Within r2SCAN, orthorhombic Pd₆AgAl₂ (Fmmm) (in the Pd₆CuAl₂ lattice) is found to have a N(E) within ~0.2 eV of EF of 0.316 states/eV per atom, a G_VRH of 58.83 GPa, an isotropic Young's modulus in the Voigt–Reuss–Hill (VRH) scheme of 161.5 GPa, a polycrystalline Poisson's ratio ν (Hill average) of 0.372, an aggregate compressional wave velocity VP of 5.256 km/s and an isotropic aggregate VS of 2.371 km/s.

Within EV93, rhombohedral V₄Nb (R3̄m) is found to have a N(E) within ~0.2 eV of EF of 1.701 states/eV per atom.

NbMnAs (P-62m) was studied in PBEsol (remark: not the ground state; doubtful: the cell's symmetry or starting geometry may have kept it from a lower structure), where its N(E) within ~0.2 eV of EF equals 0.643 states/eV per atom, its spin polarization near EF equals 8.33 %, its highest spin moment of any atom equals 1.424 μB, its magnetocrystalline anisotropy energy E_MCA (positive favors an easy axis) equals -0.064 meV atom⁻¹, its magneto-crystalline anisotropy energy (MAE) per volume (positive values favour an easy axis) equals -0.728 MJ/m³ and its element-resolved orbital moment for the most magnetic element equals 0.017 μB.

tetragonal Er₃Co₂Zn (P4/mmm) was studied in PBEsol, where its N(E) within ~0.2 eV of EF equals 2.000 states/eV per atom, its spin polarization near EF equals -71.80 % and its highest spin moment of any atom equals 2.575 μB.

FeB (P-6m2) was studied in HSE06, where its N(E) within ~0.2 eV of EF equals 0.270 states/eV per atom and its mean carrier speed at the Fermi energy equals 5.741 10⁵ m/s.

Within SCAN, Cu2RhAl3 (P4/mmm) is found to have a N(E) within ~0.2 eV of EF of 0.335 states/eV per atom.

Ni2AuZn (P4/mmm) (at 7.5 GPa) was studied in LDA, where its N(E) within ~0.2 eV of EF equals 0.996 states/eV per atom, its mean carrier speed at the Fermi energy equals 2.716 10⁵ m/s, its spin polarization near EF equals -22.81 % and its highest spin moment of any atom equals 0.169 μB.

Nb5Ni (Cmmm) (+1% uniaxial strain along [001]) was studied in SOGGA, where its N(E) within ~0.2 eV of EF equals 1.024 states/eV per atom.

Within LDA, orthorhombic CoNi₄Cu₃ (Cmmm) is found to have a N(E) within ~0.2 eV of EF of 1.102 states/eV per atom, a spin polarization near EF of -62.71 % and a highest spin moment of any atom of 1.643 μB.

Zr2Te (P63/mmc) was studied in r2SCAN+SOC, where its N(E) within ~0.2 eV of EF equals 0.439 states/eV per atom.

tetragonal Sc₅Sb₄Se (I4/m) (uniaxially strained by -0.75% along [100]) was studied in r2SCAN, where its N(E) within ~0.2 eV of EF equals 0.260 states/eV per atom, its energy relative to the unstrained structure equals 0.580 meV atom⁻¹ and its σ_uniaxial (tensile > 0) equals -0.974 GPa.

Nb3TiGe2Sn2 (P3m1) was studied in OFR2, where its N(E) within ~0.2 eV of EF equals 0.490 states/eV per atom.

Within vdW-DF3-opt1, monoclinic AsSb (C2/m) is found to have a N(E) within ~0.2 eV of EF of 0.082 states/eV per atom.

Within r2SCAN, hexagonal Y₃CuAg₂Mg₃ (P6̄2m) is found to have a N(E) within ~0.2 eV of EF of 0.789 states/eV per atom.

UFeS3 (Cmcm) (+2.4% uniaxial strain along [001]) was studied in r2SCAN (remark: doubtful: it relaxed to a cell whose proportions differ from the given one's by over 8%), where its N(E) within ~0.2 eV of EF equals 0.183 states/eV per atom, its spin polarization near EF equals 40.93 %, its highest spin moment of any atom equals 3.439 μB, its energy relative to the unstrained structure equals 2.225 meV atom⁻¹ and its σ_uniaxial (tensile > 0) equals 2.467 GPa.

Within LDA, rhombohedral WSnS₂Se₂ (R3m) is found to have a N(E) within ~0.2 eV of EF of 0.217 states/eV per atom.

tetragonal TaCu₅Al₄ (P4/mmm) was studied in rSCAN, where its N(E) within ~0.2 eV of EF equals 0.215 states/eV per atom.

orthorhombic Bi₅As₄Te (Immm) (at 3 GPa) was studied in PBEsol, where its N(E) within ~0.2 eV of EF equals 0.326 states/eV per atom.

cubic TiIr₄Cu (F4̄3m) was studied in HSE06, where its N(E) within ~0.2 eV of EF equals 0.779 states/eV per atom.

trigonal Pt₃TeS₃Se₂ (P3m1) (-1% isotropic strain within the (0001) plane) was studied in OFR2, where its N(E) within ~0.2 eV of EF equals 0.142 states/eV per atom.

Within r2SCAN, cubic V₂CrFe (Fm3̄m) (shear strain of +1.5% between the [110] and [001] directions) is found to have a N(E) within ~0.2 eV of EF of 0.331 states/eV per atom, a mean carrier speed at the Fermi energy of 3.428 10⁵ m/s, an energy relative to the unstrained structure of 0.706 meV atom⁻¹ and a τ_shear of 1.267 GPa.

rhombohedral Ta₂V₃Rh (R3̄m) was studied in AM05, where its N(E) within ~0.2 eV of EF equals 1.062 states/eV per atom.

When MnNi3 (phase not stated) is measured, the ordered moment is 3.2 μB (for Mn, ordered alloy, approximate, neutron diffraction and magnetization). Within mTASK, orthorhombic MnNi₃ (Pmmn) is found to have a N(E) within ~0.2 eV of EF of 0.712 states/eV per atom, a spin polarization near EF of -66.77 % and a highest spin moment of any atom of 3.885 μB.

Within r2SCAN, orthorhombic Mn₄Fe₃Al (Immm) (remark: doubtful: it relaxed to a cell whose proportions differ from the given one's by over 8%) is found to have a N(E) within ~0.2 eV of EF of 0.584 states/eV per atom, a spin polarization near EF of -37.27 % and a highest spin moment of any atom of 3.628 μB.